When an InGa2P2Sb(11-20) slab (P3m1) (6.1 Å thick layer) is calculated with revPBE (remark: doubtful: it includes the strain energy of another functional's geometry), the E_surf is 0.31 J/m². When a CoCuAl(110) slab (F-43m) (3.9 Å thick layer) is calculated with DFT-LDA (remark: doubtful: it includes the strain energy of another functional's geometry), the E_surf is 1.58 J/m². We ran DFT-LDA on the (11-20) surface of BiSb (bismuth antimonide) (R3m) (4.4 Å thick layer) and found that its E_surf is 0.38 J/m². We ran DFT (PBE) on an ordered Sc0.8In0.2N(100) slab (C2/m) (18.4 Å thick layer) (remark: doubtful: it includes the strain energy of another functional's geometry) and found that its E_surf is 3.13 J/m². We ran DFT (PBE) on the (111) surface of Ta (Im-3m) (7.6 Å film) (remark: doubtful: it includes the strain energy of another functional's geometry) and found that its E_surf is 2.79 J/m². In the lab, Ta (bcc, Im-3m) shows a mean surface energy of 2.9 J/m² (best value, extrapolated to 0 K). When the (111) surface of Co3Al (Pm-3m) (8.1 Å film) is calculated with EAM (force field), the E_surf is 1.63 J/m². We ran r2SCAN meta-GGA on the (100) surface of TlGaTe2 (thallium gallium telluride) (I4/mcm) (8.4 Å thick layer) and found that its E_surf is 0.18 J/m². When a Ba2TiMnSb4(100) slab (I-4m2) (4.4 Å thick layer) is calculated with DFT (PBE), the E_surf is 0.58 J/m². We ran MACE-MPA-0+D3(BJ) (machine-learned potential) on the (001) surface of Sb2O3 (Pccn) (8.1 Å film) and found that its E_surf is 0.86 J/m². When the (001) surface of MgAg2 (Cmcm) (4.8 Å film) is calculated with DFT (PBE) (remark: doubtful: it includes the strain energy of another functional's geometry), the E_surf is 0.71 J/m². When the (100) surface of ZnCl2 (zinc chloride) (Pna21) (6.4 Å thick layer) is calculated with RPBE (remark: doubtful: it includes the strain energy of another functional's geometry), the E_surf is 0.13 J/m². We ran DFT (PBE) on the (100) surface of PdSe2 (palladium diselenide) (Pa-3) (12.4 Å thick layer) (remark: doubtful: it includes the strain energy of another functional's geometry) and found that its E_surf is 0.01 J/m².